DFT results

With LAK, we obtain for trigonal Mg3Zn3S5Se (space group P3m1) (-2.25% axial strain in the [11-20] direction) a hole effective mass mh* harmonically averaged over directions of 0.518 m0.
Calculations on orthorhombic LaNbO4 (space group Cmmm) with SCAN yield a hole effective mass mh* harmonically averaged over directions of 1.306 m0.
With PW91, we obtain for tetragonal PbAl2ZrO6 (space group P4/mmm) (in the unit cell of BaAl2ZrO6) a hole effective mass mh* harmonically averaged over directions of 2.033 m0.
With PBE, we obtain for α-Si3N4 (-1.2% axial strain in the [0001] direction) (remark: doubtful) a hole effective mass mh* harmonically averaged over directions of 1.357 m0.
Calculations on monoclinic KLa2TaO6 (space group P2_1/c) with optB88-vdW (remark: doubtful) yield a hole effective mass mh* harmonically averaged over directions of 3.140 m0.
Calculations on monoclinic Hf2ZrTiS8 (space group P2/m) (ε_biax = -2% in the (001) plane) with PBE (remark: doubtful: the gap is so narrow that the bands may be inverted) yield a hole effective mass mh* harmonically averaged over directions of 0.342 m0.
Calculations on tetragonal CdZn5O6 (space group P-4m2) with PBE yield a hole effective mass mh* harmonically averaged over directions of 0.229 m0.
Calculations on Hf3TiO8 (space group I-42m) (-2.4% uniaxial strain along [110]) with PBE yield a hole effective mass mh* harmonically averaged over directions of 1.746 m0, an E(ε) − E(0) of 0.170 meV/atom and a uniaxial stress (tension positive) of -0.708 GPa.
Calculations on tetragonal BaCaTi2O6 (space group P4mm) (ε_biax = +1.5% in the (001) plane) with MS2 yield a hole effective mass mh* harmonically averaged over directions of 1.528 m0.
Calculations on a two-dimensional crystal of W2S3Se with PBEsol yield a hole effective mass mh* harmonically averaged over directions of 0.427 m0.
Calculations on Ge2SSe (space group P21/m) with GLLB-SC yield a hole effective mass mh* harmonically averaged over directions of 0.529 m0.
With PBE+D3(BJ), we obtain for monoclinic SnPtS4 (space group P2/m) a hole effective mass mh* harmonically averaged over directions of 0.503 m0, a Voigt–Reuss–Hill shear modulus of 30.30 GPa, a polycrystalline Young's modulus (Hill) of 74.34 GPa and a νH of 0.227.
Calculations on tetragonal Hf2SnSiO8 (space group I-4m2) (ε_biax = -1.5% in the (110) plane) with r2SCAN (remark: doubtful) yield a hole effective mass mh* harmonically averaged over directions of 3.854 m0.
With r²SCAN+rVV10, we obtain for orthorhombic Bi2FeAlO6 (space group Pmm2) (ε_biax = +1% in the (001) plane) (remark: not the ground state; doubtful) a hole effective mass mh* harmonically averaged over directions of 2.834 m0.
Calculations on rhombohedral K4CdP2 (space group R-3m) with r2SCAN yield a hole effective mass mh* harmonically averaged over directions of 2.366 m0.
With PBE, we obtain for monoclinic GaAlAsSb (space group Cm) a hole effective mass mh* harmonically averaged over directions of 0.105 m0.
Calculations on trigonal InGaAl2S6 (space group P-3m1) with PBE yield a hole effective mass mh* harmonically averaged over directions of 0.329 m0.
Calculations on rhombohedral Lu2O3 (space group R-3c) with r2SCAN yield a hole effective mass mh* harmonically averaged over directions of 1.425 m0.
Calculations on ScAlN2 (space group Cm) (-1.5% biaxial strain in the (010) plane, other dimensions held) with r2SCAN yield a hole effective mass mh* harmonically averaged over directions of 2.626 m0.
Calculations on monoclinic WMo3S4Se4 (space group Pm) (ε_biax = -3% in the (001) plane) with PBE+D3(BJ) yield a hole effective mass mh* harmonically averaged over directions of 1.121 m0, an E(ε) − E(0) of 28.43 meV/atom and a direction-averaged in-plane stress σip (positive for tension) of -8.415 GPa.
With PBEsol, we obtain for HfNiGe (space group F-43m) a hole effective mass mh* harmonically averaged over directions of 0.536 m0, a Voigt–Reuss–Hill shear modulus of 90.18 GPa, a polycrystalline Young's modulus (Hill) of 227.6 GPa, a C11 of 274.8 GPa and a C12 of 101.7 GPa.
Calculations on RbAlSiO4 (space group P63) with PBEsol (remark: doubtful) yield a hole effective mass mh* harmonically averaged over directions of 1.926 m0.
With RPBE, we obtain for trigonal Rb3BiSbCl9 (space group P3m1) a hole effective mass mh* harmonically averaged over directions of 1.239 m0.
With LDA, we obtain for cubic KBaZrNbO6 (space group F-43m) (ε_biax = -0.8% in the (001) plane) a hole effective mass mh* harmonically averaged over directions of 1.297 m0, an E(ε) − E(0) of 2.450 meV/atom and a direction-averaged in-plane stress σip (positive for tension) of -3.689 GPa.